Within r2SCAN on HSE06 geometries, Ca on Al's site next to Zr on Al's site in alpha-Al2O3 (R-3c) (charge +2, spin 1, about C1 symmetry, nucleus: Al with 6 O at 1.80 to 2.03 Å, 1.97 Å from the atom with the most spin, mean of 2 alike) (remark: the isotropic part lacks core polarization) is found to have an a_iso(²⁷Al) of -6.97 MHz and a ²⁷Al dipolar hyperfine coupling b (A∥ = a_iso + 2b) of -0.29 MHz.

Within r2SCAN on HSE06 geometries, a complex of a substitutional aluminum impurity and a substitutional beryllium impurity in diamond (C) (charge +1, spin 1, about C3v symmetry, nucleus: C with 3 C at 1.50 to 1.52 Å and 1 Al at 1.96 Å, with the most spin, mean of 3 alike) (remark: in a test radical the isotropic part was over 25% off the all-electron value) is found to have an A_iso(¹³C) of 36.3 MHz and a ¹³C anisotropic hyperfine parameter b (A∥ = a + 2b) of 16.6 MHz.

Within r2SCAN on PBEsol geometries, Cu randomly substituted for Ta in Ta (Im-3m) (3.0 defects per 100 lattice sites) is found to have an estimated relative weight of Ta states in the Fermi-level PDOS of 99 % and an estimated relative weight of Cu states in the Fermi-level PDOS of 1 %.

BH3(a) → BH2(a) + H(a) on Ru(0001) precovered with 1.3 hexafluoroacetylacetonato ligands/nm² (1.59 nm² cell, hfac: hexafluoroacetylacetonate) was studied in harmonic transition-state theory on rev-vdW-DF2 (remark: this method missed its lab check on clean surfaces' barriers; any barrier to entering the layer is left out), where its common logarithm of the reaction probability per surface collision from the gas phase at 300 °C, layer blocking not included equals 0.0.

Within r2SCAN+rVV10, the band of the As-S stretch of S bonded to As and two Ga (one mode per cell) on GaAs(100)-(2×2), ending in As-S pairs (slab model with a cell area of 1.3 nm²) is found to have a harmonic normal-mode frequency of 301 cm^-1.

Within r2SCAN+rVV10, an isolated slab with 3 metal-atom layers built from bulk P21/c Hf0.5Zr0.5O2 in the (-111) orientation (Hf and Zr ordered in alternating planes, 4 × (O → 2 F) per face per 44 Å² surface cell) (remark: not checked against measurements; the k-mesh can miss a band edge) is found to have an electron affinity χ referenced to the bulk CBM on the side with the higher vacuum level of 5.32 eV and an EA (bulk band edge, lower-vacuum-level surface) of 5.28 eV.

Within DFT-r2SCAN, substitutional potassium on the dysprosium site in cubic Dy2O3 (Wyckoff 8a site, 6-fold coordinated by O, mean neighbour distance 2.28 Å) is found to have a Q_Bader(K), q = -2 of 0.79 e.

the gas-phase reaction RuCl2(CO)3 + N2H4 → Ru(NH2NH)Cl(CO)3 + HCl was studied in CCSD(T)//ωB97X-D3(BJ) (remark: the same calculation in ωB97M-V missed its lab check on activation energies; its basis overbinds saddles with such heavy atoms, so the barrier is probably too low), where its TS enthalpy at 298 K relative to separated reactants (singlet pathway, step 1 of 2) equals -28.4 kJ mol⁻¹.

the gas-phase dissociative electron attachment e⁻ + Co(C2Me2)(CO)2(NO) → Co(C2Me2)(CO)(NO)⁻ + CO (C2Me2: 2-butyne) was studied in ωB97M-V//ωB97X-D3(BJ) (remark: not checked against measurements; the double hybrid and the other functionals disagree; spin-contaminated), where its thermochemical threshold Eth(0 K) equals -0.07 eV.

Within DFT-PBEsol, Hf0.5Zr0.5O2 in space group Pca2₁ (No. 29) ((011) film, -3% biaxial strain, Hf16Zr16O64 SQS cell, homogeneous polarization switching via the tetragonal phase) (remark: the same calculation in r2SCAN+rVV10 missed its lab check; real films switch at far lower fields) is found to have a forward intrinsic coercive field (maximum-slope estimate from the switching path) of 11.8 MV/cm and an intrinsic switching field from the maximum slope of the energy path, backward of 13.0 MV/cm.

[Ru(C3H4N2)2(OH)(H2O)3]²⁺ in aqueous solution (octahedral, doublet, ligand bound by 2 ring N, protonated at ring N ×2; ligand, in any protonation state: imidazole) was studied in B3LYP-D4/C-PCM with no outer waters, where its shortest bond length from Ru to the ligand's ring N equals 2.025 Å, its longest bond length from Ru to the ligand's ring N equals 2.035 Å, its Ru–O(hydroxide) bond distance equals 1.924 Å, its minimum Ru–O(H2O) bond distance equals 2.131 Å and its maximum Ru–O(water) bond length equals 2.158 Å.

tantalum at the Σ9 (221)[1-10] symmetric tilt grain boundary in fcc rhodium (solute swapped for a Rh atom 3.6 Å from the plane of the boundary, one per 0.87 nm² of boundary area) was studied in DFT-r2SCAN (remark: this method missed its lab check), where its segregation energy relative to a substitutional site in bulk Rh (negative = favorable segregation) equals -0.21 eV.